Simulation summary

Task: estimate the r2SCAN+rVV10 result for a film of gold(111) on copper tantalum sulfide (110).
Answer: minimum distance across the interface d_min 2.52 Å